Crystal & System & Functional & Remark & Result \\
\hline
gaseous RhClBr & name: bromochlororhodium & ωB97M-V//ωB97X-D3(BJ) & not checked against measurements; a ground state's spin is unsure & AIE 9.96 eV \\
gaseous FeCp(SiH3)(CO)2 & name: dicarbonyl(cyclopentadienyl)(silyl)iron & r2SCAN-D4//ωB97X-D3(BJ) & not checked against measurements; the double hybrid and the other functionals disagree & AIE 7.71 eV \\
gaseous COBr & name: bromooxocarbon & ωB97M-V//ωB97X-D3(BJ) & - & AIE 8.33 eV \\
gaseous AlH2(NMe2) & name: (dimethylamido)dihydridoaluminium & PBE0-D3(BJ)//ωB97X-D3(BJ) & not checked against measurements & AIE 7.99 eV \\
gaseous GaMe2(NH2) & name: amidodimethylgallium & r2SCAN-D4//ωB97X-D3(BJ) & not checked against measurements & AIE 8.38 eV \\
gaseous Co2(CO)8 & name: dicobalt octacarbonyl & PBE0-D3(BJ)//ωB97X-D3(BJ) & not checked against measurements; the double hybrid and the other functionals disagree & ionization energy (adiabatic, cation rearranged) 7.33 eV; vertical EA 1.44 eV; adiabatic electron affinity including structural rearrangement of the anion 2.19 eV \\
gaseous GeCl2Br2 & name: dibromodichlorogermane & PBE0-D3(BJ)//ωB97X-D3(BJ) & not checked against measurements & AIE 10.33 eV; vertical EA 1.13 eV; adiabatic electron affinity (EA_a) 2.24 eV; anion vertical electron detachment energy (VEDE) 3.51 eV \\
gaseous SiF2(NEtMe) & name: (ethylmethylamido)difluorosilicon & CCSD(T)//ωB97X-D3(BJ) & not checked against measurements & AIE 6.97 eV; vertical EA 0.91 eV; adiabatic electron affinity (EA_a) 1.79 eV; anion vertical electron detachment energy (VEDE) 2.69 eV \\